Simulation summary

| Compound | Space group | Case | Theory | Tungsten Bader net charge at a total defect charge of +3 [e] | Tungsten Bader net charge at a total defect charge of +2 [e] | Tungsten Bader net charge at a total defect charge of 0 [e] |
|---|---|---|---|---|---|---|
| BiSbTe3 | P2/m | interstitial W, an ordered alloy | r2SCAN+rVV10 | 0.85 | 0.79 | 0.52 |